Simulation summary

Cu (Fm-3m, no. 225), Mn_Cu–Mn_Cu defect pair, separated by 2.58 Å in a supercell with 108 lattice sites, nominal site-to-site distance 2.53 Å, 4 host atoms adjacent to both, local moments oppositely aligned by r²SCAN -> change in total relaxation volume on association of the two defects -0.5 Å³, maximum host-atom displacement 0.05 Å, QTAIM atomic charge q(Mn) 0.66 e, closest Mn-Cu contact 2.55 Å, off-centre shift of manganese relative to its lattice site 0.02 Å
wurtzite GaN, Ag_i, charge +1, atom: N with 3 Ga at 1.87 to 1.95 Å and 1 Ag at 2.06 Å, 2.1 Å from the defect by HSE06 ΔSCF on r²SCAN geometries (remark: such values missed their lab check) -> binding-energy shift of the N 1s photoemission peak from its position in the defect-free material -0.50 eV